DFT results

1. the aqueous conversion of [Cu(C4H5NO4)(H2O)]⁻ (T-shaped, singlet, ligand bound by 1 amine N and 1 carboxyl O) to [Cu(C4H5NO4)]⁻ (T-shaped, singlet, ligand bound by 1 amine N and 2 carboxyl O), balanced by liquid water; ligand, in any protonation state: iminodiacetate: ωB97M-V/SMD//B3LYP-D4 with 12 explicit outer waters and a learned potential's vibrations (remark: not checked against measurements; unsure by about 10 kJ/mol) Gibbs energy change under standard-state conditions at 25 °C 34.0 kJ mol⁻¹
2. gas-phase dissociative ionization e⁻ + MoCp(NO) → MoCp + NO⁺ + 2 e⁻: ωB97M-V//ωB97X-D3(BJ) (remark: not checked against measurements; a ground state's spin is unsure; spin-contaminated) thermochemical onset at 0 K 12.47 eV
3. BN in F-43m, hydrogen in an interstitial position, ground-state configuration in each charge state: r2SCAN meta-GGA (remark: not checked against measurements) algebraically smallest eigenvalue of P_ij, the elastic dipole tensor, in the 0 charge state (positive if the crystal expands) 4.3 eV, median of the three elastic dipole tensor eigenvalues for the defect with charge 0 (positive when the crystal tends to expand) 4.3 eV, highest principal component of the elastic dipole tensor, P_max (charge state 0, positive for expansion of the host) 29.5 eV
4. GaN, ruthenium in an interstitial position, spin magnetic moments of 1 and 0 μB in charge states +1 and 0, respectively, metastable in charge state +1: DD-r2SCAN (remark: one charge is never the lowest (negative U); the spin is unsure; such values missed their lab check) photoluminescence linewidth at 0 K for recombination of a conduction-band electron with the defect in charge state +1 0.41 eV, FWHM at 0 K of the luminescence from hole capture by a centre of charge 0 0.40 eV
5. AlCl2F adsorbed on the Al/Rh-terminated RhAl(110) surface: optB88-vdW//rev-vdW-DF2 (remark: the same calculation in rev-vdW-DF2 missed its lab check on binding energies; some starts fell apart, so it may be short-lived) ΔG_ads (harmonic approximation, 200 °C, 10 Pa) -0.76 eV, ΔG_ads (harmonic approximation, 300 °C, 10 Pa) -0.49 eV, ΔG_ads (harmonic approximation, 400 °C, 10 Pa) -0.24 eV
6. GaN with 16.7% cation-site Y doping in the layered-hexagonal (h-BN-type) phase, layers held planar, stress-free, Ga40Y8N48 SQS supercell, one configuration: r2SCAN meta-GGA (remark: not checked against measurements) ΔE vs. wurtzite (B4) 364.9 meV per formula unit
7. mono-H-terminated Si(111), one H per top-layer Si, etch step (*Si)2SiCl2 + HCl(g) → (*Si)SiCl3 + *SiH (HCl breaking the Si-Si back bond; once the site has reacted with 1 HCl), 1.15 nm² slab cell: transition-state theory on ωB97M-V//r2SCAN+rVV10 (remark: r2SCAN+rVV10 missed its lab check on barriers) log10(rate/s⁻¹) per free site, from the gas at 1 Torr and 25 °C -27.3, log10(rate/s⁻¹) per free site, from the gas at 1 Torr and 250 °C -14.3, log10(rate/s⁻¹) per free site, from the gas at 1 Torr and 600 °C -7.3, log10 k (k in s⁻¹) at 25 °C, starting from the adsorbed state -20.9, log10 k (k in s⁻¹) at 250 °C, starting from the adsorbed state -6.9
8. Al7BN8 in Cm, Ga on B's site, an ordered alloy: r2SCAN with HSE06 band edges (remark: a further charge may be stable) single stable charge state of the dopant 0.00 e
9. amorphous indium gallium zinc oxide with an atomic ratio of In:Ga:Zn = 1:3:2, 21 O atoms (those within 4 Å of the defect) at an O vacancy holding one H (charge -1; as H on metal; the missing O was bonded to 1 Ga and 3 Zn; nearest metals Ga at 1.6 Å, Zn at 1.6 Å, Ga at 2.0 Å, Ga at 3.2 Å and Ga at 3.3 Å): r2SCAN meta-GGA (remark: not checked against measurements; a learned potential made the glass; it may ionize in a larger cell; metals trap two of the electrons, and in HSE06 such forms are almost never as stable as charge +1; without the cell's charged background, about 0.2 eV higher per unit of positive charge) mean initial-state chemical shift in O 1s binding energy with respect to the same sites in the defect-free host -0.10 eV
10. perovskite SrTiO3 with 4 Ba for Sr in 8 formula units, one quasi-random cell, (001) film at -1% biaxial strain, space group P42mc: r2SCAN+rVV10 (remark: not checked against measurements; for one orientation of the dopants) O contribution to the valence band maximum 0.99, CBM Ti fraction 0.96
11. gaseous SiBr2I2⁻, doublet, anion of: dibromodiiodosilane: ωB97X-D3(BJ) distance from central Si to ligand Br 2.274 Å, distance from central Si to ligand I 2.642 Å, θ_Br-Si-Br 102 °, ∠Br–Si–I 100 °, θ_I-Si-I 146 °
12. Mo((CH3)3CN)2(N(CH3)2)N adsorbed on Mo/N-terminated β-Mo2N(001): rev-vdW-DF2 (remark: this method missed its lab check; the program warned about an electronic state) energy of formation from Mo(s), CH4(g), NH3(g) and H2(g) 3.85 eV
13. free-standing (111) slab of polar orthorhombic (Pca21) Hf0.5Zr0.5O2 with 8 cation layers, P_s along c, interleaved Hf and Zr atomic layers, H⁺(ads) on the negative surface and OH⁻(ads) on the positive, 1 each per 45 Å² cell: r2SCAN+rVV10 (remark: not checked against measurements) effective coordination number (ECoN) of cation layer 7 from the positive polar face 6.8, effective coordination number (ECoN) of cation layer 8 from the positive polar face 5.9
14. short-circuited TiN(111)/Hf0.5Zr0.5O2(001)/TiN(111) capacitor with a polar Pca2_1 film and Ti-terminated electrodes, 8 cation planes thick, ordered alloy, rock-salt TiN strained to fit the film, abrupt single-domain model, polarization counted from cubic fluorite, with 1 O removed for each outermost cation at its top interface, polarized away from the top interface, at the interface that the polarization points toward: r2SCAN+rVV10 (remark: not checked against measurements; the film became distorted at an interface; the film reconstructed here) O(film)–Ti(electrode) contacts per unit interface area 22.7 per nm², d_min(O_film–Ti_electrode) 2.08 Å, average O(film)–Ti(electrode) contact distance 2.18 Å, Hf(film)–Ti(electrode) contacts per unit interface area 12.6 per nm², d_min(Hf_film–Ti_electrode) 2.87 Å, average Hf(film)–Ti(electrode) contact distance 3.27 Å
15. aqueous oxidation of the Si-Si bond of SiH3-SiH3 (a cluster model of silicon) by H2O2 with NH3, microsolvated by 3 additional waters, 1 M etchant with its components preassociated, oxidation via a stepwise route: r2SCAN-D4/SMD//B3LYP-D4 (remark: this method missed its lab check; the change with temperature is unreliable) log10(k_Eyring/s⁻¹) per bond at 80 °C with 1 mol/L pre-associated etchant 3.4
16. uncovered amorphous HfO2 surface, etch step CHF3(g) → CF2 (near the surface, with no covalent bond to it) + F (on 1 Hf) + H (on 1 O) (CHF3 breaking its C-F bond), 1.19 nm² slab cell: r2SCAN+rVV10 (remark: one patch of a glass that a learned potential made) QTAIM charge of the reacting O atom in the transition state -1.34 e, QTAIM charge of the reacting Hf atom in the transition state 2.75 e, QTAIM charge of the reacting C atom in the transition state 1.46 e, QTAIM charge of the reacting F atom in the transition state -0.68 e